compound & system & theory & remark & result \\
\hline
Si₀.₅Ge₀.₅(100)-(2×1), with one H on each dimer atom & etch step H(g) → H (on its neighbour Ge), with the surface's Ge-Ge parted (the first reaction of H• near the Ge-Ge back bond of (*Ge)2(*SiH)GeH), 1.22 nm² cell & r2SCAN+rVV10 & not checked against measurements; one random arrangement of the alloy & reaction energy (from the separated reactants to the product) -1.03 eV \\
elementary step CHNH* → CH* + NH* on NiSi(111) with mixed Ni/Si termination & - & RPBE//rev-vdW-DF2 & not checked against measurements & reaction energy (each species adsorbed separately) -0.44 eV \\
Al/Rh-terminated RhAl(110): AlH(N(CH₃)₂)* -> AlH* + N(CH₃)₂* & - & r2SCAN+rVV10//rev-vdW-DF2 & this method puts whole depositions too far uphill & reaction energy (each species adsorbed separately) 0.83 eV \\
*SiIN(C(CH₃)(NCH₃))(CH₃) → *Me-amd + *SiI on NiSi₂(111) (Si-term.) & Me-amd: N,N'-dimethylacetamidinate & r2SCAN+rVV10//rev-vdW-DF2 & not checked against measurements & reaction energy (each species adsorbed separately) 0.08 eV \\
bare TiN(100) & reaction SiMe2(tBu)(NMe2) → SiMe2(tBu)* + NMe2* (SiMe2(tBu)(NMe2) = (tert-butyl)(dimethylamino)dimethylsilane), 1.16 nm² cell & RPBE//r2SCAN+rVV10 & not checked against measurements & reaction energy (from the separated reactants to the adsorbed products) 1.61 eV \\
reaction Rh(CH2CCH2)* → Rh* + CH2CCH2* on Si-terminated MnP-type RhSi(011) (axes b < a < c) & - & optB88-vdW//rev-vdW-DF2 & this method puts whole depositions too far uphill & reaction energy (each species adsorbed separately) 0.48 eV \\
the reaction Ti(CH3CH(CH3)O)4* + H* → Ti(CH3CH(CH3)O)3* + CH3CH(CH3)OH* on Si-terminated C49-TiSi2(021) (axes a < c < b) & - & rev-vdW-DF2 & this method puts whole depositions too far uphill & reaction energy (each species adsorbed separately) 0.70 eV \\
amorphous WO₃, OH coverage 4.1 nm⁻² (native WOx model) & reaction Ru(EtCp)2 → C14H17Ru* + H* (by C-H scission; Ru(EtCp)2 = bis(ethylcyclopentadienyl)ruthenium), 1.46 nm² cell & r2SCAN+rVV10 & not checked against measurements; one patch of a glass that a learned potential made & reaction energy (from the separated reactants to the adsorbed products) 0.35 eV \\
bare wurtzite ZnO(10-10) & ligand transfer O* + PCl3 → O-PCl2* + Cl*, which hands Cl to a top Zn atom (originally bonded to 3 O), 1.34 nm² cell & HSE06-D3(BJ)//r2SCAN+rVV10 & not checked against measurements & reaction energy (from the separated reactants to the product) -3.07 eV \\
CHCHCHCHCCHC* + O* → CCHCHCHCCHC* + OH* step on the (111) surface of Rh & - & r2SCAN+rVV10//rev-vdW-DF2 & not checked against measurements; the slab's lower magnetic state isn't used & reaction energy (each species adsorbed separately) 0.00 eV \\
reaction MoCl* → Mo* + Cl* on Mo/N-terminated β-Mo2N(001) & - & optB88-vdW//rev-vdW-DF2 & this method puts whole depositions too far uphill & reaction energy (each species adsorbed separately) 0.42 eV \\
clean α-Al₂O₃(0001) & etch step CCl4(g) → CCl3 (near the surface, with no covalent bond to it) + Cl (on 1 Al), where the CCl3 is held as a cation (CCl4 breaking its C-Cl bond), 1.37 nm² cell & r2SCAN+rVV10 & not checked against measurements; the product is barely a minimum & reaction energy (from the separated reactants to the product) -0.42 eV \\
the reaction cyclo[C(CHCH3)CHCHCHCH]* → cyclo[C(CHCH2)CHCHCHCH]* + H* on Ru(0001) & - & RPBE//rev-vdW-DF2 & not checked against measurements & reaction energy (each species adsorbed separately) -0.18 eV \\
clean (111) surface of platinum & reaction MoCl5 → MoCl4* + Cl* at a full inhibitor layer of ethanol (bound by EtOH → C2H5O* + ½ H2; 4.2 per nm²), 1.67 nm² cell & r2SCAN+rVV10 & not checked against measurements; the reference layer relaxed to a lower form & reaction energy (from the separated reactants to the adsorbed products) -1.36 eV \\
amorphous SiO₂ with 4.1×10¹⁴ OH/cm² & reaction O-H* + Ru(EtCp)2 → O-Ru(EtCp)* + EtCpH (Ru(EtCp)2 = bis(ethylcyclopentadienyl)ruthenium) at a full inhibitor layer of butyltrihydroxysilane (bound by Si(nBu)(OH)3 + H* → SiC4H11O2* + H2O; 2.8 per nm²), less one molecule per cell,, 1.45 nm² cell & rev-vdW-DF2//r2SCAN+rVV10 & not checked against measurements; one patch of a glass that a learned potential made; the slab has a lower form & reaction energy (from the separated reactants to the adsorbed products) 0.33 eV \\
clean (111) surface of copper & reaction [CH3S]* + Ru(EtCp)2 → EtCp* + [CH3S]Ru(EtCp)* (Ru(EtCp)2 = bis(ethylcyclopentadienyl)ruthenium) at a full inhibitor layer of methanethiol (bound by MeSH → CH3S* + ½ H2; 6.1 per nm²), 1.48 nm² cell & r2SCAN+rVV10 & not checked against measurements; a product has no bond to the surface, and might desorb; the separated products may be too high & reaction energy (from the separated reactants to the separated products) 3.47 eV \\